Simulation summary

Q: What does r2SCAN with HSE06 band edges give for La_Ca in Ruddlesden-Popper Ca3Ti2O7 (position 4a, x/a = 0, y/b = 0.25, z/c = 0) (remark: further charges may be stable)?
A: The number of unpaired electrons in the +1 charge state is 0.00 and the number of unpaired electrons in the 0 charge state is 1.

Q: What does r2SCAN with HSE06 band edges give for La_Sr in K2SrP4O12 [I-4] (remark: further charges may be stable)?
A: The number of unpaired electrons in the +1 charge state is 0.00 and the number of unpaired electrons in the 0 charge state is 1.